Computed values

compound & symmetry & system & functional & remark & electron band mass [m₀] \\
\hline
Ga$_2$MgO$_6$Zn$_2$ & Cm, monoclinic & - & DFT (PBEsol) & - & 0.22 \\
Tl2ZrCl4Br2 & C2/m & - & HISS & - & 1.75 \\
La2Si2O7 & C2/m & - & mBJ & doubtful & 8.49 \\
AlGaS$_4$Sr & P4/nbm, tetragonal & - & DFT (r2SCAN) & - & 0.40 \\
As$_2$AuCs$_3$K$_2$ & R$\bar{3}$m, rhombohedral & - & HISS & - & 0.23 \\
Se$_2$Te & C2/m, monoclinic & freestanding sheet, thickness of 2 layers & rVV10 & - & 0.24 \\
RbICl6 & R-3m & - & SCAN & doubtful & 0.62 \\
Ag$_{11}$NaO$_{16}$Sb$_4$ & P2, monoclinic & - & HISS & - & 0.38 \\
CdKRbSi & Amm2, orthorhombic & - & DFT (r2SCAN) & - & 0.55 \\
Cs$_4$O$_8$SeTe & Cmmm, orthorhombic & - & DFT (r2SCAN) & - & 0.70 \\
Br$_4$Cl$_8$Cs$_3$RbTe$_2$ & P$\bar{4}$m2, tetragonal & - & DFT (r2SCAN) & - & 0.57 \\
CsLiO$_4$Se & F$\bar{4}$3m, cubic & - & hybrid DFT (HSE06) & - & 0.57 \\